Simulation summary

Formula, System, Functional, Remark, Result
"oxidation of the Ge-Ge bond of cluster-model SiGe, GeH(GeH3)(SiH3)-GeH3, by peracetic acid (PAA) in water", "microsolvated by 3 additional waters, 1 mol/L etchant, concerted oxidation", ωB97M-V/SMD//B3LYP-D4, "this method missed its lab check; probably too high, as this functional overestimates saddles with a long O-O bond", "electronic energy of the transition state relative to the separated reactants (2 Ge-O bonds form, Ge-Ge breaks, O-O breaks and H transfer) 107.3 kJ/mol"
the aqueous oxidation of the Ge-H bond of Ge(GeH3)(SiH3)2-H (a cluster model of SiGe) by peracetic acid, "3 further explicit waters, etchant at 1 mol/L, one-step oxidation", ωB97M-V/SMD//B3LYP-D4, "this method missed its lab check; probably too high, as this functional overestimates saddles with a long O-O bond", "electronic energy of the transition state relative to the separated reactants (Ge-O forms, H-O forms, Ge-H breaks and O-O breaks) 75.4 kJ/mol"